[r2SCAN+rVV10] H/Si(100)-(2×1) with one H at each end of every dimer, reaction Si-H* + AlMe3 → Si-Me* + AlHMe2 (ligand's swap with surface hydrogen), lateral cell size 1.18 nm²: Si–C interatomic distance for the new bond in the product structure = 1.90 Å
[harmonic transition-state theory on rev-vdW-DF2] CCH₂CHCCCHCHC* → CCH₂CHCC* + CHCHC* on Ir(100) (remark: this method missed its lab check on barriers): 200 °C forward rate constant, log10(k/s⁻¹) = -4.6, 300 °C forward rate constant, log10(k/s⁻¹) = -1.4, 400 °C forward rate constant, log10(k/s⁻¹) = 0.8, base-10 logarithm of the per-site reverse rate constant in s⁻¹ at 300 °C and unit coverages = 0.9
[optB86b-vdW on r2SCAN geometries] Ta2N [P-31m], Be migration by the vacancy mechanism, on Ta's site, paired with a vacancy of Ta (remark: not checked against measurements): vacancy–solute binding energy, positive for attraction = 0.35 eV
[HSE] β-silicon nitride [P6₃/m, #176], Si-on-N antisite paired with Al on the Si site (Si(N)–Al(Si)), N site in a shell of 3 Si, mean radius 1.73 Å, charge states +3 and +2 with net moments of 1 μB and 0 μB respectively, the +2 state being metastable (remark: one charge is never the lowest (negative U); such energies were too low in their lab check): vertical transition energy for radiative electron capture, initial charge state +3 = 3.92 eV, vertical valence-band-to-defect transition energy, initial charge +3 = 1.85 eV
[r2SCAN + T-matrix and Boltzmann transport] zinc telluride [F4̄3m, #216], Si on the Zn site (Si(Zn)), neutral, off-site Si, vacancy–interstitial-like, defect concentration 1×10²⁰ cm⁻³ (remark: this method missed its lab check): mean phonon-defect scattering rate τ⁻¹ at 0.5 THz from the mass perturbation V_M alone = 0.0077 ns⁻¹, mean phonon-defect scattering rate τ⁻¹ at 1 THz from the mass perturbation V_M alone = 0.19 ns⁻¹, mean phonon-defect scattering rate τ⁻¹ at 1.5 THz from the mass perturbation V_M alone = 2.4 ns⁻¹, mean phonon-defect scattering rate τ⁻¹ at 2 THz from the mass perturbation V_M alone = 9.7 ns⁻¹
[r²SCAN] amorphous In-Ga-O with In:Ga = 1:5, O atom (bonded to 1 In and 2 Ga; 2.62 Å from the defect) at interstitial H (charge -1; as a hydroxyl; nearest metals Ga at 2.6 Å, Ga at 2.6 Å, Ga at 2.7 Å, Ga at 2.8 Å and Ga at 3.0 Å) (remark: such values missed their lab check; a learned potential made the glass; metals trap two of the electrons, and in HSE06 such forms are almost never as stable as charge +1; includes a lasting rearrangement of the glass; the sign means little, as η is near 1): ¹⁷O C_Q = 5.09 MHz, η_Q = 0.98
[r2SCAN on HSE06 geometries] rutile (titanium dioxide), Tc on the Ti site (Tc(Ti)), charge -2, spin 3/2, about Cs symmetry, nucleus: Ti with 6 O at 2.00 to 2.03 Å, 3.58 Å from the atom with the most spin (remark: not checked against measurements; this charge is never the stable one): e²qQ/h of ⁴⁷Ti = 17.4 MHz
[HISS] model 3 of the (Si2O)≡Si• dangling bond near the Si(001)/SiO₂ interface, 0.7 Å into the Si from interface 2, total charge 0, reaction: Si-H + H′2 → Si-H′ + HH′ (remark: one path at one site in one model; the same calculation in HSE06 missed its lab check): energy of the initial state with respect to a lone neutral passivated site and a free H₂ molecule = 0.74 eV, transition state (TS) energy with the non-interacting neutral passivated defect and H₂ gas molecule as the reference = 2.39 eV
[r²SCAN] amorphous InGaZnO_x (In/Ga/Zn molar ratio 2/1/2), O atom (bonded to 4 Zn; 3.59 Å from the defect) at an O vacancy (charge 0; the missing O was bonded to 1 Ga and 3 Zn; nearest metals Zn at 1.2 Å, Ga at 1.9 Å, Zn at 2.3 Å, Zn at 2.6 Å and Zn at 3.6 Å) (remark: not checked against measurements; a learned potential made the glass; with the core hole its sign may differ): ΔE_B(O 1s, initial state) with respect to the pristine-film O average = 0.21 eV, initial-state O 1s core-level shift (CLS) from the same atom's binding energy in the pristine structure = 0.06 eV
[PBEsol at r2SCAN's lattice] zincblende gallium arsenide [F4̄3m, #216], Si on the As site paired with O on the As site (Si(As)–O(As)), charge 0, Cs symmetry, local vibrational mode: the highest of 6: vibrational wavenumber in the harmonic approximation using a cell with 64 sites and a single k point = 407 cm^-1
[r2SCAN+rVV10] polar orthorhombic (Pca21) ZrO₂ with Si on 3.12% of the cation sites and Sn on 3.12% of the cation sites, zero pressure, one Zr₃₀SiSnO₆₄ SQS (remark: not checked against measurements): Hill bulk modulus, B_H = 182 GPa, shear modulus (Voigt–Reuss–Hill average) = 94 GPa
[HSE06 ΔSCF] Si₃N₄ on polar-face Al₀.₂₅Ga₀.₇₅N, added Se atom (bonded to 2 Si at 2.29 Å and 1 Al at 2.38 Å; 1.4 Å into the amorphous Si3N4 from the interface at the metal face (0001) of Al0.25Ga0.75N) at an N dangling bond (backed by two Si and one Al) with Se in place of the N (charge +1; spin moment 1 μB; 1.4 Å into the amorphous Si3N4 from the interface at the metal face (0001) of Al0.25Ga0.75N) in a stack (remark: atoms' shifts narrowly missed their lab check; one small model of the interface; the mean of any spin-split line; its carriers may lie in a trap of the stack's own): ΔE_B(Se 3d) relative to H₂Se(g) (solid from E_VBM of Al₀.₂₅Ga₀.₇₅N, gas from E_vac) = -9.60 eV